First-principles data

*HCOO → *HCO + *O over Ru(0001) was studied in harmonic transition-state theory on r2SCAN+rVV10//rev-vdW-DF2 (remark: the same calculation in rev-vdW-DF2 missed its lab check on barriers), where its log10 of the rate constant of the forward reaction in s⁻¹ at 200 °C equals 3.0, its log10 of the rate constant of the forward reaction in s⁻¹ at 300 °C equals 4.7, its log10 of the rate constant of the forward reaction in s⁻¹ at 400 °C equals 5.8 and its log10 of the reverse rate constant in s⁻¹ at 300 °C, per site at unit coverages equals 2.4.
the reaction MoO2(acac)2* + O* → MoO2(acac)* + CH3C(O)2CHC(CH3)O* on Mo(321) (acac: acetylacetonate) was studied in harmonic transition-state theory on rev-vdW-DF2 (remark: this method missed its lab check on barriers; the barrier may be far too high, as the path may not begin at the reactant's lowest pose; only an estimate, as no saddle converged), where its log10 k_fwd (s⁻¹ per site, unit coverages) at 200 °C equals -11.3, its log10 k_fwd (s⁻¹ per site, unit coverages) at 300 °C equals -7.2, its log10 k_fwd (s⁻¹ per site, unit coverages) at 400 °C equals -4.3 and its log10 of the reverse rate constant in s⁻¹ at 300 °C, per site at unit coverages equals -14.3.